DFT results

Task: estimate the DFT-r2SCAN result for an As vacancy near the Al2O3/cation-terminated In0.5Ga0.5As(001) interface (7.9 Å into the In0.5Ga0.5As from interface 1, the upper cation-terminated (001) face of In0.5Ga0.5As against Al2O3, site bonded to 2 Ga + 2 In) (remark: one site in one model; one charge is only metastable; not converged with the cell's size; the same calculation in HSE06 missed its lab check).
Answer: E(+1/-1) − EV, with EV of In0.5Ga0.5As 0.47 eV, E(0/-1) − EV, with EV of In0.5Ga0.5As 0.45 eV and E(-1/-2) − EV, with EV of In0.5Ga0.5As 0.86 eV